Ti4RhIn3 (space group P4/mmm); r²SCAN; Ti–Rh nearest-neighbor distance 2.69 Å; smallest indium–indium separation d$_{min}$ 2.95 Å; smallest titanium–titanium separation d$_{min}$ 2.95 Å
AgRh$_{2}$Hf$_{2}$ (space group P4/mbm); r²SCAN; ΔE$_{f}$ -0.65 eV per atom
MnFeGa (space group P63/mmc); r²SCAN; cell volume per atom 13.2 Å^3/atom
Ag$_{7}$As (space group Fm$\bar{3}$m); r²SCAN; interband ε$_{2}$ at 3 eV 4.7; interband ε$_{2}$ at 5 eV 4.0